NbMo4Si (Amm2), -1% uniaxial strain along [001] by PET-OMat-S (machine-learned potential) -> strain energy 0.642 meV per atom, uniaxial stress (tension positive) -1.381 GPa
MgBe₂SeS₂ (No. 9), uniaxially strained by -1.2% along [001] by DFT (r2SCAN) -> strain energy 0.836 meV per atom, uniaxial stress (tension positive) -1.246 GPa
LiLa₂AuO₂Se₂ (No. 115), (001) plane strained biaxially by +2.4% by DFT-PBEsol -> strain energy 8.483 meV per atom, average in-plane normal stress (+ tensile, − compressive) 2.944 GPa
CsAuF₆ (cesium hexafluoroaurate) (No. 166), (0001) plane strained biaxially by +0.5% by DFT-PBEsol -> strain energy 0.080 meV per atom, average in-plane normal stress (+ tensile, − compressive) 0.138 GPa
Cs₃PS₃ (No. 160), uniaxially strained by +1.5% along [11̄00] by DFT (LDA) -> strain energy 0.367 meV per atom, uniaxial stress (tension positive) 0.301 GPa
Sn₃S₂Se₄ (No. 156), uniaxially strained by +1% along [0001] by r2SCAN+D3(BJ) -> strain energy 0.195 meV per atom, uniaxial stress (tension positive) 0.247 GPa
Hg2Zn3SSe4 (R3m), +1.2% biaxial strain in the (11-20) plane by PET-OMAD-S (machine-learned potential) -> strain energy 2.180 meV per atom, average in-plane normal stress (+ tensile, − compressive) 1.198 GPa
BeAg₂GeTe₃Se (No. 1), (001) plane strained biaxially by +1.5% by DFT (r2SCAN) -> strain energy 1.903 meV per atom, average in-plane normal stress (+ tensile, − compressive) 0.736 GPa